| Formula | Case | Theory | Remark | Thermochemical threshold at 0 K [eV] |
|---|---|---|---|---|
| the gas-phase dissociative electron attachment e⁻ + AlH(OH)2 → AlH(OH)⁻ + OH | - | B2GP-PLYP-D3(BJ)//ωB97X-D3(BJ) | not checked against measurements | 4.58 |
| the gas-phase ion-pair formation e⁻ + Mo(cod)(CO)3 → Mo(cod)(CO)2⁻ + CO⁺ + e⁻ | cod: 1,5-cyclooctadiene | r2SCAN-D4//ωB97X-D3(BJ) | not checked against measurements | 14.86 |
| the gas-phase dissociative electron attachment e⁻ + P(NMe2)3 → P(NMe2)2⁻ + NMe2 | - | ωB97M-V//ωB97X-D3(BJ) | not checked against measurements | 2.37 |
| reaction WO2Br2(g) + e⁻ → WOBr2⁻(g) + O(g) | - | r2SCAN-D4//ωB97X-D3(BJ) | not checked against measurements | 5.45 |
| dissociative (e,2e) reaction of gas-phase BF2I leading to neutral BF2 and the I⁺ ion | - | ωB97M-V//ωB97X-D3(BJ) | not checked against measurements | 13.85 |
| gas-phase ion-pair formation e⁻ + V(NEtMe) → V⁻ + NEtMe⁺ (rearranged) + e⁻ | - | PBE0-D3(BJ)//ωB97X-D3(BJ) | not checked against measurements | 7.76 |
| gas-phase dissociative electron attachment e⁻ + BMe2(OCH2CF3) → BMe2⁻ + OCH2CF3 | - | r2SCAN-D4//ωB97X-D3(BJ) | not checked against measurements | 5.70 |
| the gas-phase dissociative ionization e⁻ + SiCl3(NSi2H6) → SiCl3⁺ + NSi2H6 + 2 e⁻ | - | CCSD(T)//ωB97X-D3(BJ) | not checked against measurements | 12.89 |